First-principles data

Al3Cu2 (Immm) by LDA -> electronic density of states near the Fermi level (within about 0.2 eV) 0.344 states/eV per atom
ordered Zr0.5Ti0.5N (C2/m), (010) surface plane, 4.7 Å film by PBEsol -> electronic density of states near the Fermi level (within about 0.2 eV) 0.515 states/eV per atom
1T-titanium diselenide, 2D form, 3 layers by LDA -> electronic density of states near the Fermi level (within about 0.2 eV) 0.307 states/eV per atom
AuSn2 (I4/mmm), (001) surface plane, 12.9 Å film by PBEsol -> electronic density of states near the Fermi level (within about 0.2 eV) 0.380 states/eV per atom
indium bismuthide (F-43m), (110) surface plane, 19.4 Å film by PBE (remark: doubtful) -> electronic density of states near the Fermi level (within about 0.2 eV) 0.062 states/eV per atom
TiSnS4 (P2/m) by LDA -> electronic density of states near the Fermi level (within about 0.2 eV) 0.189 states/eV per atom
orthorhombic dimolybdenum carbide, (001) surface plane, 7.8 Å film by PBEsol -> electronic density of states near the Fermi level (within about 0.2 eV) 0.766 states/eV per atom
AgCuPdSn (Pmn21), (100) surface plane, 9.0 Å film by PBE -> electronic density of states near the Fermi level (within about 0.2 eV) 0.379 states/eV per atom
CoCuNb2Sn2 (P3m1), (11-20) surface plane, 4.3 Å film by PBEsol -> electronic density of states near the Fermi level (within about 0.2 eV) 0.977 states/eV per atom
Ag3Sn, (100) film, about 7 Å thick by PBE (remark: doubtful) -> electronic density of states near the Fermi level (within about 0.2 eV) 0.325 states/eV per atom
Heusler TiRu2Al (Fm-3m), (110) surface, 6.4 Å film by PBEsol -> electronic density of states near the Fermi level (within about 0.2 eV) 0.663 states/eV per atom
ordered Mo0.5W0.5Si2 (P4/nmm), (100) surface plane, 8.1 Å film by PBE -> electronic density of states near the Fermi level (within about 0.2 eV) 0.575 states/eV per atom